1. α-Zn3P2 (No. 137): HSE06@PBE calculated band gap 1.0 eV; vs observed: band gap = 1.5 eV (tetragonal, direct)
2. CdCl2-type CoCl2 (No. 166), +1.6% uniaxial strain along [11-20]: DFT (LDA) magnetization M 1.0 μB/atom
3. RuFeSi4 (R-3m): MACE-MPA-0 (machine-learned potential) (remark: without LO-TO splitting) highest Γ-point phonon frequency 317 cm^-1
4. ScYN2 (No. 123): PET-MAD-S 1.6 (machine-learned potential) min. optical phonon freq. at Γ (imag. as negative) 36.75 cm^-1
5. NbYO4 (No. 4), +1.5% uniaxial strain along [001]: DFT (r2SCAN) m_e* 1.77 mₑ
6. ZrAg5Sn2 (Pmm2): LAK (remark: doubtful: it includes the strain energy of another functional's geometry) heat of formation 0.1 eV per atom
7. w-BN (No. 186), -0.8% biaxial strain in the (10-10) plane: DFT (PBEsol) calculated band gap 4.9 eV; vs observed: unstrained BN (hexagonal, P63/mmc): band gap = 5.95 eV (single crystal, direct)
8. Rb4KNaAu2O2 (P4/mmm), -4.5% biaxial strain in the (001) plane: CHGNet 0.3.0 (machine-learned potential) volume 30 Å^3/atom